Simulation summary

| Compound | Space group | Method | Result |
|---|---|---|---|
| Fe2Co4Zn2C | I4/mmm | r2SCAN meta-GGA | n(Fe 3d) per atom summed over filled states 6.6; occupied Fe 3d band centre relative to E_F -3.26 eV; n(Co 3d) per atom summed over filled states 7.9; occupied Co 3d band centre relative to E_F -2.23 eV; n(Zn 3d) per atom summed over filled states 10; occupied Zn 3d band centre relative to E_F -7.23 eV |
| Ni3Ir7 | C2/m | r2SCAN meta-GGA | n(Ni 3d) per atom summed over filled states 8.7; occupied Ni 3d band centre relative to E_F -2.36 eV; n(Ir 5d) per atom summed over filled states 7.9; occupied Ir 5d band centre relative to E_F -3.73 eV |
| Ra3In2O6 | I4/mmm | r2SCAN meta-GGA | n(In 5s) per atom summed over filled states 0.6; mean energy of the filled indium 5s states measured from the valence band edge -4.81 eV; n(In 5p) per atom summed over filled states 0.8; mean energy of the filled indium 5p states measured from the valence band edge -2.80 eV; n(O 2p) per atom summed over filled states 5.2; mean energy of the filled oxygen 2p states measured from the valence band edge -1.35 eV |
| HfZrIrCu | F-43m | r2SCAN meta-GGA | n(Cu 3d) per atom summed over filled states 9.7; occupied Cu 3d band centre relative to E_F -3.47 eV |
| Ti2Mn2C3 | C2/m | r2SCAN meta-GGA | n(Ti 3d) per atom summed over filled states 2.8; occupied Ti 3d band centre relative to E_F -3.34 eV; n(Mn 3d) per atom summed over filled states 5.6; occupied Mn 3d band centre relative to E_F -3.19 eV; n(C 2p) per atom summed over filled states 3.4; occupied C 2p band centre relative to E_F -4.13 eV |
| MgCoSnF6 | P312 | r²SCAN+U | n(F 2p) per atom summed over filled states 5.7; mean energy of the filled fluorine 2p states measured from the valence band edge -4.34 eV |
| C6H16Cu2F4N2O6P2 | P21/c | r²SCAN+rVV10 | n(C 2p) per atom summed over filled states 3.0; mean energy of the filled carbon 2p states measured from the valence band edge -4.88 eV; n(P 3p) per atom summed over filled states 1.0; mean energy of the filled phosphorus 3p states measured from the valence band edge -5.92 eV; n(O 2p) per atom summed over filled states 5.1; mean energy of the filled oxygen 2p states measured from the valence band edge -3.57 eV |
| C14H14N4O4 | P-1 | r²SCAN+rVV10 | n(N 2p) per atom summed over filled states 3.3; mean energy of the filled nitrogen 2p states measured from the valence band edge -4.11 eV |
| Zr2Sb | I4/mmm | r2SCAN meta-GGA | n(Zr 4d) per atom summed over filled states 3.2; occupied Zr 4d band centre relative to E_F -1.82 eV; n(Sb 5s) per atom summed over filled states 1.4; occupied Sb 5s band centre relative to E_F -10.38 eV; n(Sb 5p) per atom summed over filled states 3.6; occupied Sb 5p band centre relative to E_F -3.76 eV |
| NpMn2Ge2 | I4/mmm | r2SCAN meta-GGA | n(Np 6d) per atom summed over filled states 2.5; occupied Np 6d band centre relative to E_F -2.85 eV; n(Np 5f) per atom summed over filled states 4.1; occupied Np 5f band centre relative to E_F -1.00 eV; n(Mn 3d) per atom summed over filled states 5.6; occupied Mn 3d band centre relative to E_F -3.03 eV |
| CeCdSn2 | P4/mmm | r2SCAN meta-GGA | n(Ce 5d) per atom summed over filled states 2.7; occupied Ce 5d band centre relative to E_F -2.50 eV; n(Ce 4f) per atom summed over filled states 1.1; occupied Ce 4f band centre relative to E_F -0.51 eV; n(Cd 4d) per atom summed over filled states 9.9; occupied Cd 4d band centre relative to E_F -9.22 eV |
| Sm3Rh4Ge13 | Pm-3n | r2SCAN meta-GGA | n(Sm 5d) per atom summed over filled states 2.3; occupied Sm 5d band centre relative to E_F -3.46 eV; n(Rh 4d) per atom summed over filled states 8.3; occupied Rh 4d band centre relative to E_F -3.43 eV; n(Ge 4s) per atom summed over filled states 1.5; occupied Ge 4s band centre relative to E_F -8.51 eV |